Calculated properties

rev-vdW-DF2 gives an ordered monolayer of the sulfonic acid C12H26O3S (R-SO3H → RSO3* + H*, R = dodecyl, H* on a surface anion) on bare hexagonal La2O3(0001) (4.99 × 10¹⁴ molecules/cm², 2 per cell) (remark: includes a rearrangement of the surface) a n(gauche) for the tail bonds of 0 per cell, a number of adsorbate–surface bonds averaged over the molecules of 4.5 per molecule and an average O–La bond length (molecule–surface) of 2.76 Å.